Formula; Symmetry; Theory; Enthalpy of formation [eV atom⁻¹]
HfCuSn; P-62m; GGA-PBEsol; -0.27